Relaxed structures from a DFT study of CH3N(CH)CH2CH2N(CH3)CH3 adsorbed on Al-terminated Ni2Al3(10-11)

They can include metastable forms and reference structures, such as a clean host or a free molecule. Learned potentials proposed many of the starting structures, and made any amorphous part.

A slab (Al60C6H14N2Ni30), relaxed in rev-vdW-DF2 with the first 50 atoms held:
112
Lattice="11.7163 0 0 -5.5533 10.3166 0 0 0 25" pbc="T T F"
Al 5.361 1.13 6
Al 1.908 3.193 6
Al -1.546 5.256 6
Al 6.716 7.32 6
Al 3.262 9.383 6
Al 2.685 0.572 6.107
Al 8.154 1.882 6.054
Al -0.769 2.635 6.107
Al 4.7 3.946 6.054
Al 7.493 4.698 6.107
Al 1.246 6.009 6.054
Al 4.039 6.762 6.107
Al -2.208 8.072 6.054
Al 0.585 8.825 6.107
Al 6.055 10.136 6.054
Ni 9.837 0.777 7.418
Ni 6.383 2.841 7.418
Ni 2.929 4.904 7.418
Ni -0.524 6.967 7.418
Ni -3.978 9.031 7.418
Ni 7.162 0.221 7.528
Ni 3.708 2.284 7.528
Ni 0.254 4.348 7.528
Ni -3.2 6.411 7.528
Ni 5.063 8.474 7.528
Al 2.598 0.427 8.839
Al -0.856 2.49 8.839
Al 7.407 4.553 8.839
Al 3.953 6.617 8.839
Al 0.499 8.68 8.839
Al 5.391 1.179 8.892
Al 8.184 1.932 8.946
Al 1.937 3.243 8.892
Al 4.73 3.995 8.946
Al -1.517 5.306 8.892
Al 1.276 6.059 8.946
Al 6.746 7.369 8.892
Al -2.178 8.122 8.946
Al 3.292 9.433 8.892
Al 6.085 10.185 8.946
Ni 7.074 0.074 10.257
Ni 3.62 2.138 10.257
Ni 0.166 4.201 10.257
Ni -3.287 6.264 10.257
Ni 4.975 8.328 10.257
Ni 0.945 1.582 10.366
Ni 9.207 3.645 10.366
Ni 5.753 5.708 10.366
Ni 2.299 7.771 10.366
Ni -1.155 9.835 10.366
Al 8.108 1.785 11.643
Al 4.658 3.86 11.63
Al 6.773 7.489 11.633
Al 2.601 0.431 11.694
Al 5.41 1.21 11.746
Al -0.851 2.503 11.709
Al -1.461 5.348 11.737
Al 1.213 5.926 11.652
Al 3.981 6.648 11.736
Al -2.257 7.97 11.689
Al 0.513 8.693 11.718
Al 5.991 10.072 11.666
Al 1.973 3.281 11.794
Al 7.449 4.636 11.782
Al 3.314 9.46 11.822
Ni 9.089 3.468 13.142
Ni 0.837 1.441 13.191
Ni 6.428 2.879 13.195
Ni 5.641 5.483 13.196
Ni 2.224 7.576 13.199
Ni -1.243 9.663 13.192
Ni 9.932 0.829 13.325
Ni 2.974 5.017 13.317
Ni -0.537 7.082 13.32
Ni -3.89 9.105 13.269
Al 7.156 7.011 14.131
Al 2.762 0.722 14.406
Al 5.427 1.081 14.436
Al 8.057 1.681 14.448
Al -0.76 2.799 14.448
Al 4.526 3.622 14.403
Al -1.861 5.396 14.368
Al 1 5.735 14.415
Al 1.864 3.211 14.521
Al 4.214 6.847 14.497
Al 0.641 8.84 14.464
Al 6.033 9.906 14.491
Al 3.201 9.402 14.556
Al 7.382 4.473 14.7
Al -2.262 8.1 14.736
C 4.329 8.351 15.89
N 5.555 9.124 16.349
H 6.757 7.394 16.36
H -3.796 9.962 16.74
H 9.949 0.513 16.82
H 3.746 8.054 16.786
N -2.554 8.284 16.939
C 6.583 8.268 17.013
H -1.443 10.093 17.042
H -3.314 6.305 17.203
H -0.476 8.603 17.226
C -3.818 9.01 17.301
C 5.139 10.183 17.306
H -1.558 6.474 17.388
C -1.429 9.087 17.485
H -0.162 0.48 17.606
C -2.523 6.955 17.601
H 6.137 7.863 17.94
H 4.684 9.717 18.198
H -3.752 9.262 18.377
H -1.515 9.162 18.584
H -2.638 7.075 18.694

A slab (Al60C6H14N2Ni30), relaxed in rev-vdW-DF2 with the first 50 atoms held:
112
Lattice="11.7163 0 0 -5.5533 10.3166 0 0 0 25" pbc="T T F"
Al 5.361 1.13 6
Al 1.908 3.193 6
Al -1.546 5.256 6
Al 6.716 7.32 6
Al 3.262 9.383 6
Al 2.685 0.572 6.107
Al 8.154 1.882 6.054
Al -0.769 2.635 6.107
Al 4.7 3.946 6.054
Al 7.493 4.698 6.107
Al 1.246 6.009 6.054
Al 4.039 6.762 6.107
Al -2.208 8.072 6.054
Al 0.585 8.825 6.107
Al 6.055 10.136 6.054
Ni 9.837 0.777 7.418
Ni 6.383 2.841 7.418
Ni 2.929 4.904 7.418
Ni -0.524 6.967 7.418
Ni -3.978 9.031 7.418
Ni 7.162 0.221 7.528
Ni 3.708 2.284 7.528
Ni 0.254 4.348 7.528
Ni -3.2 6.411 7.528
Ni 5.063 8.474 7.528
Al 2.598 0.427 8.839
Al -0.856 2.49 8.839
Al 7.407 4.553 8.839
Al 3.953 6.617 8.839
Al 0.499 8.68 8.839
Al 5.391 1.179 8.892
Al 8.184 1.932 8.946
Al 1.937 3.243 8.892
Al 4.73 3.995 8.946
Al -1.517 5.306 8.892
Al 1.276 6.059 8.946
Al 6.746 7.369 8.892
Al -2.178 8.122 8.946
Al 3.292 9.433 8.892
Al 6.085 10.185 8.946
Ni 7.074 0.074 10.257
Ni 3.62 2.138 10.257
Ni 0.166 4.201 10.257
Ni -3.287 6.264 10.257
Ni 4.975 8.328 10.257
Ni 0.945 1.582 10.366
Ni 9.207 3.645 10.366
Ni 5.753 5.708 10.366
Ni 2.299 7.771 10.366
Ni -1.155 9.835 10.366
Al 1.21 5.937 11.645
Al -2.225 7.981 11.642
Al 2.63 0.47 11.706
Al 8.083 1.804 11.718
Al -0.888 2.488 11.692
Al 1.943 3.3 11.736
Al 4.641 3.843 11.681
Al 7.444 4.57 11.739
Al 6.808 7.449 11.658
Al 0.533 8.686 11.726
Al 5.98 10.066 11.656
Al 5.428 1.227 11.752
Al -1.476 5.328 11.794
Al 3.976 6.695 11.775
Al 3.299 9.49 11.781
Ni 5.666 5.56 13.041
Ni 0.847 1.423 13.159
Ni 2.972 4.973 13.189
Ni -3.916 9.16 13.198
Ni -1.244 9.648 13.181
Ni 9.858 0.884 13.327
Ni 6.44 2.932 13.316
Ni 9.035 3.469 13.338
Ni -0.479 7.058 13.29
Ni 2.226 7.521 13.326
Al 6.616 7.409 14.248
Al 5.345 1.133 14.416
Al -0.658 2.825 14.368
Al 1.979 3.144 14.416
Al 1.037 5.633 14.39
Al -2.408 7.85 14.424
Al 2.735 0.618 14.481
Al -1.686 5.315 14.497
Al 0.69 8.937 14.454
Al 3.403 9.239 14.46
Al 5.972 9.979 14.456
Al 4.561 3.786 14.56
Al 7.331 4.812 14.604
Al 8.016 1.637 14.689
Al 4.135 6.473 14.775
C 4.82 5.033 16.14
N 6.285 4.923 16.522
H 5.963 2.871 16.634
H 10.325 2.353 16.888
H 8.604 3.93 16.897
H 6.549 6.989 16.897
H 9.963 0.601 16.962
N 8.259 1.863 16.957
H 4.215 4.883 17.057
C 6.473 3.633 17.243
C 9.665 1.591 17.333
H 6.358 0.991 17.397
C 7.938 3.24 17.445
C 6.716 6.03 17.408
H 2.166 10.175 17.352
C 7.415 0.867 17.663
H 7.786 5.947 17.654
H 5.935 3.691 18.208
H 6.113 6.015 18.334
H 9.777 1.627 18.433
H 8.219 3.294 18.515
H 7.542 0.975 18.757

A slab (Al60C6H14N2Ni30), relaxed in rev-vdW-DF2 with the first 50 atoms held:
112
Lattice="11.7163 0 0 -5.5533 10.3166 0 0 0 25" pbc="T T F"
Al 5.361 1.13 6
Al 1.908 3.193 6
Al -1.546 5.256 6
Al 6.716 7.32 6
Al 3.262 9.383 6
Al 2.685 0.572 6.107
Al 8.154 1.882 6.054
Al -0.769 2.635 6.107
Al 4.7 3.946 6.054
Al 7.493 4.698 6.107
Al 1.246 6.009 6.054
Al 4.039 6.762 6.107
Al -2.208 8.072 6.054
Al 0.585 8.825 6.107
Al 6.055 10.136 6.054
Ni 9.837 0.777 7.418
Ni 6.383 2.841 7.418
Ni 2.929 4.904 7.418
Ni -0.524 6.967 7.418
Ni -3.978 9.031 7.418
Ni 7.162 0.221 7.528
Ni 3.708 2.284 7.528
Ni 0.254 4.348 7.528
Ni -3.2 6.411 7.528
Ni 5.063 8.474 7.528
Al 2.598 0.427 8.839
Al -0.856 2.49 8.839
Al 7.407 4.553 8.839
Al 3.953 6.617 8.839
Al 0.499 8.68 8.839
Al 5.391 1.179 8.892
Al 8.184 1.932 8.946
Al 1.937 3.243 8.892
Al 4.73 3.995 8.946
Al -1.517 5.306 8.892
Al 1.276 6.059 8.946
Al 6.746 7.369 8.892
Al -2.178 8.122 8.946
Al 3.292 9.433 8.892
Al 6.085 10.185 8.946
Ni 7.074 0.074 10.257
Ni 3.62 2.138 10.257
Ni 0.166 4.201 10.257
Ni -3.287 6.264 10.257
Ni 4.975 8.328 10.257
Ni 0.945 1.582 10.366
Ni 9.207 3.645 10.366
Ni 5.753 5.708 10.366
Ni 2.299 7.771 10.366
Ni -1.155 9.835 10.366
Al 8.095 1.799 11.636
Al 4.648 3.873 11.637
Al 1.18 5.941 11.638
Al 6.006 10.048 11.643
Al 2.633 0.449 11.732
Al 5.412 1.24 11.746
Al -0.835 2.523 11.707
Al 7.431 4.597 11.736
Al 3.98 6.669 11.75
Al 6.799 7.443 11.672
Al -2.235 7.988 11.666
Al 3.318 9.47 11.742
Al 1.958 3.289 11.751
Al -1.508 5.347 11.798
Al 0.511 8.718 11.762
Ni 0.848 1.414 13.146
Ni 9.883 0.841 13.199
Ni 9.092 3.437 13.166
Ni 2.969 4.965 13.229
Ni 5.637 5.506 13.213
Ni 2.165 7.598 13.217
Ni 6.446 2.948 13.284
Ni -0.516 7.048 13.318
Ni -3.93 9.122 13.265
Ni -1.255 9.626 13.295
Al 6.503 7.421 14.275
Al 5.38 1.11 14.406
Al 8.018 1.6 14.42
Al 4.512 3.654 14.421
Al 1.115 5.759 14.394
Al 3.308 9.332 14.414
Al 2.709 0.646 14.513
Al -0.772 2.584 14.486
Al 1.848 3.182 14.459
Al 7.547 4.823 14.519
Al -1.451 5.104 14.492
Al 3.991 6.727 14.542
Al -2.424 7.811 14.503
Al 5.934 9.989 14.458
Al 0.597 8.799 14.666
C -2.832 5.518 15.912
N -2.657 6.939 16.398
H -0.637 6.494 16.54
H 6.998 7.306 16.746
H 8.939 4.833 16.785
H -1.565 9.182 16.917
N 0.479 8.732 16.951
H 7.4 0.025 17.136
H 1.251 6.741 17.113
H 5.68 0.5 17.159
C -1.378 7.022 17.157
H 2.456 8.039 17.212
C -3.759 7.392 17.278
C -0.911 8.451 17.428
C 1.439 7.748 17.509
C 0.85 10.06 17.498
H -3.621 8.444 17.575
H -1.492 6.446 18.094
H 7.917 6.749 18.175
H -0.949 8.677 18.51
H 1.366 7.726 18.612
H 0.844 10.02 18.603

A slab (Al60C6H14N2Ni30), relaxed in rev-vdW-DF2 with the first 50 atoms held:
112
Lattice="11.7163 0 0 -5.5533 10.3166 0 0 0 25" pbc="T T F"
Al 5.361 1.13 6
Al 1.908 3.193 6
Al -1.546 5.256 6
Al 6.716 7.32 6
Al 3.262 9.383 6
Al 2.685 0.572 6.107
Al 8.154 1.882 6.054
Al -0.769 2.635 6.107
Al 4.7 3.946 6.054
Al 7.493 4.698 6.107
Al 1.246 6.009 6.054
Al 4.039 6.762 6.107
Al -2.208 8.072 6.054
Al 0.585 8.825 6.107
Al 6.055 10.136 6.054
Ni 9.837 0.777 7.418
Ni 6.383 2.841 7.418
Ni 2.929 4.904 7.418
Ni -0.524 6.967 7.418
Ni -3.978 9.031 7.418
Ni 7.162 0.221 7.528
Ni 3.708 2.284 7.528
Ni 0.254 4.348 7.528
Ni -3.2 6.411 7.528
Ni 5.063 8.474 7.528
Al 2.598 0.427 8.839
Al -0.856 2.49 8.839
Al 7.407 4.553 8.839
Al 3.953 6.617 8.839
Al 0.499 8.68 8.839
Al 5.391 1.179 8.892
Al 8.184 1.932 8.946
Al 1.937 3.243 8.892
Al 4.73 3.995 8.946
Al -1.517 5.306 8.892
Al 1.276 6.059 8.946
Al 6.746 7.369 8.892
Al -2.178 8.122 8.946
Al 3.292 9.433 8.892
Al 6.085 10.185 8.946
Ni 7.074 0.074 10.257
Ni 3.62 2.138 10.257
Ni 0.166 4.201 10.257
Ni -3.287 6.264 10.257
Ni 4.975 8.328 10.257
Ni 0.945 1.582 10.366
Ni 9.207 3.645 10.366
Ni 5.753 5.708 10.366
Ni 2.299 7.771 10.366
Ni -1.155 9.835 10.366
Al 4.657 3.868 11.638
Al 1.21 5.933 11.635
Al 2.594 0.444 11.696
Al 5.414 1.241 11.725
Al 8.105 1.771 11.69
Al -0.856 2.474 11.698
Al 7.438 4.6 11.744
Al -1.475 5.333 11.728
Al 3.954 6.629 11.707
Al 6.759 7.455 11.702
Al -2.269 7.965 11.675
Al 0.545 8.732 11.748
Al 5.991 10.076 11.668
Al 1.955 3.281 11.801
Al 3.34 9.459 11.803
Ni -1.24 9.685 13.074
Ni 9.106 3.472 13.168
Ni 5.653 5.54 13.182
Ni -0.502 7.034 13.186
Ni 2.185 7.592 13.25
Ni 9.854 0.876 13.338
Ni 0.851 1.378 13.255
Ni 6.466 2.872 13.257
Ni 3.001 5 13.31
Ni -3.91 9.125 13.278
Al 7.122 7.106 14.282
Al 5.585 0.961 14.376
Al -0.684 2.822 14.38
Al 4.561 3.591 14.383
Al -1.777 5.393 14.377
Al 0.985 5.654 14.367
Al 4.203 6.951 14.391
Al 5.835 9.745 14.414
Al 2.832 0.659 14.45
Al 1.938 3.157 14.529
Al 7.425 4.601 14.543
Al 2.894 9.558 14.498
Al -2.196 8.073 14.591
Al 0.443 8.685 14.61
Al 8.154 1.878 14.726
C 4.869 8.425 15.696
N 3.661 9.045 16.357
H 5.55 8.044 16.49
H 10.224 0.54 16.584
H 2.642 7.204 16.571
N 8.192 2.053 16.982
H 6.071 2.019 17.11
H 10.266 2.541 17.14
H 6.799 3.651 17.072
H 9.161 3.932 17.079
C 2.957 8.052 17.197
C 3.998 10.227 17.189
H 7.398 0.151 17.29
C 6.914 2.63 17.466
C 9.291 2.916 17.478
C 8.304 0.698 17.598
H 2.057 8.482 17.66
H 3.641 7.686 17.984
H 4.568 9.887 18.073
H 6.91 2.661 18.571
H 9.276 2.946 18.584
H 8.265 0.826 18.697

A slab (Al60C6H14N2Ni30), relaxed in rev-vdW-DF2 with the first 50 atoms held:
112
Lattice="11.7163 0 0 -5.5533 10.3166 0 0 0 25" pbc="T T F"
Al 5.361 1.13 6
Al 1.908 3.193 6
Al -1.546 5.256 6
Al 6.716 7.32 6
Al 3.262 9.383 6
Al 2.685 0.572 6.107
Al 8.154 1.882 6.054
Al -0.769 2.635 6.107
Al 4.7 3.946 6.054
Al 7.493 4.698 6.107
Al 1.246 6.009 6.054
Al 4.039 6.762 6.107
Al -2.208 8.072 6.054
Al 0.585 8.825 6.107
Al 6.055 10.136 6.054
Ni 9.837 0.777 7.418
Ni 6.383 2.841 7.418
Ni 2.929 4.904 7.418
Ni -0.524 6.967 7.418
Ni -3.978 9.031 7.418
Ni 7.162 0.221 7.528
Ni 3.708 2.284 7.528
Ni 0.254 4.348 7.528
Ni -3.2 6.411 7.528
Ni 5.063 8.474 7.528
Al 2.598 0.427 8.839
Al -0.856 2.49 8.839
Al 7.407 4.553 8.839
Al 3.953 6.617 8.839
Al 0.499 8.68 8.839
Al 5.391 1.179 8.892
Al 8.184 1.932 8.946
Al 1.937 3.243 8.892
Al 4.73 3.995 8.946
Al -1.517 5.306 8.892
Al 1.276 6.059 8.946
Al 6.746 7.369 8.892
Al -2.178 8.122 8.946
Al 3.292 9.433 8.892
Al 6.085 10.185 8.946
Ni 7.074 0.074 10.257
Ni 3.62 2.138 10.257
Ni 0.166 4.201 10.257
Ni -3.287 6.264 10.257
Ni 4.975 8.328 10.257
Ni 0.945 1.582 10.366
Ni 9.207 3.645 10.366
Ni 5.753 5.708 10.366
Ni 2.299 7.771 10.366
Ni -1.155 9.835 10.366
Al 4.641 3.903 11.624
Al 1.214 5.919 11.628
Al -2.258 7.999 11.627
Al 2.609 0.452 11.734
Al 5.394 1.271 11.704
Al 8.102 1.774 11.676
Al -0.816 2.531 11.734
Al 7.397 4.583 11.715
Al -1.49 5.348 11.723
Al 3.347 9.48 11.709
Al 6.022 10.062 11.658
Al 1.966 3.264 11.812
Al 3.985 6.645 11.766
Al 6.78 7.411 11.768
Al 0.549 8.752 11.777
Ni 9.118 3.506 13.082
Ni 9.874 0.869 13.209
Ni 6.501 2.884 13.241
Ni -0.523 7.025 13.159
Ni 2.212 7.586 13.183
Ni -1.253 9.633 13.2
Ni 0.839 1.41 13.284
Ni 2.982 4.94 13.292
Ni 5.583 5.482 13.331
Ni -3.955 9.124 13.298
Al 5.914 0.777 14.235
Al 4.502 3.361 14.263
Al 2.986 9.532 14.331
Al -1.514 5.197 14.419
Al 1.085 5.833 14.366
Al -2.396 7.761 14.406
Al 5.785 9.831 14.436
Al 2.8 0.649 14.458
Al 7.549 4.752 14.481
Al 6.636 7.306 14.457
Al 8.215 1.915 14.65
Al -0.837 2.615 14.553
Al 1.706 3.316 14.571
Al 3.946 6.779 14.656
Al 0.471 8.576 14.663
C 3.577 2.083 15.665
H 4.256 4.319 16.305
H 4.326 1.694 16.391
N 2.632 3.01 16.402
H 1.814 5.485 16.848
H 1.215 1.548 16.953
C 3.46 4.079 17.028
N 3.626 6.568 16.968
H 1.952 7.874 17.043
H 5.538 5.64 17.235
H 3.542 8.674 17.169
C 1.819 2.331 17.433
C 2.78 5.399 17.375
H 5.514 7.406 17.387
C 2.961 7.792 17.472
C 4.957 6.488 17.62
H 1.139 3.052 17.913
H 3.971 3.635 17.903
H 2.477 1.873 18.193
H 2.575 5.482 18.46
H 2.891 7.759 18.576
H 4.84 6.396 18.716
